Calculated properties

hydroxylated (001) surface of anatase TiO₂ with 4.7 terminal OH groups per nm², Mo atom (bonded to 6 F, and to O of the surface) of intact adsorbed MoF6, adsorption density 0.78 nm⁻²
functional: HSE06 ΔSCF on r²SCAN+rVV10 geometries
remark: its lab check passed, but had no case like this; the real surface's full reconstruction is left out; its calibration, in a metal, may not carry over; at best metastable, as a reacted form is lower; less sure, as electrons probably drifted into a level that the hole pulls down; functionals disagree widely; less sure for a transition metal in a compound
Mo 3d5/2 BE (vs. E_vac of the adsorbate-free surface, one-point calibration to experiment): 241.60 eV